[vdW-DF-C09] In4Se3S (No. 156): cell volume per atom = 28.5 Å3/atom
[PBE0@PBE] W4S7Se (Pm), -1% uniaxial strain along [010]: theoretical energy gap = 1.99 eV